At the rev-vdW-DF2 level, the elementary step CH2CO* → CH2* + CO* on Ni-terminated δ-phase Ni2Si(100) (b < a < c setting) shows a stretched C–C distance of the dissociating bond in the transition state of 1.72 Å, a modulus of the imaginary harmonic frequency of the transition structure on a rigid slab of 229 cm-1, a net adsorbate charge at the transition state from Bader analysis of -0.69 e and a ΔZPE‡ (forward) of -0.02 eV.
According to HSE, interstitial Cl (Cl_i) in cubic diamond (C) (at the energy minimum of the migration path) (remark: the same calculation in r2SCAN missed its lab check) has a relaxation volume for q = +1, EF at the VBM of 17.7 Å^3 and a relaxation volume (charge state +1, electron reservoir at the CBM) of 18.6 Å^3.
According to transition-state theory on ωB97M(2)//PBE0-D3(BJ), the gas-phase reaction BH2(OH) → BH + H2O (remark: not checked against measurements; the saddle lies below the separated products) has a log10 k_uni (s⁻¹) in the high-pressure limit at 200 °C of -39.2, a log10 k_uni (s⁻¹) in the high-pressure limit at 300 °C of -29.9 and a log10 k_uni (s⁻¹) in the high-pressure limit at 400 °C of -23.3.
According to DFT-LDA, polar orthorhombic (Pca21) Hf0.5Zr0.5O2 with Si on 6.25% of the cation sites ((111) film at -1% biaxial strain, one quasi-random Hf15Zr15Si2O64 cell, uniform polarization reversal with the polar and spacer layers swapping roles) (remark: not checked against measurements) has an energy of the switched state referenced to the as-built state, dopants staying on the same sites of -0.4 meV per formula unit and a Ps along c (ΔP/2) of 45.9 μC cm⁻².